First-principles data

electron-induced heterolytic cleavage TiCl3(NCO) → TiCl2(NCO)⁺ + Cl⁻ in the gas phase; ωB97M-V//ωB97X-D3(BJ) (remark: not checked against measurements); thermochemical reaction threshold ΔE(0 K): 8.98 eV
gas-phase EI fragmentation pathway WClBr3 + e⁻ → WClBr2 + Br⁺ + 2e⁻; ωB97M-V//ωB97X-D3(BJ) (remark: not checked against measurements); thermochemical reaction threshold ΔE(0 K): 14.84 eV